Computed values

Q: What does r2SCAN+DMFT at 600 K with a fixed double counting, paramagnetic, with an assumed rate for phonons give for Fe7Ir (Im-3m)?
A: The DMFT resistivity at 600 K is 69 uOhm cm and the thermopower S (DMFT, PM phase, 600 K) is 3 μV/K.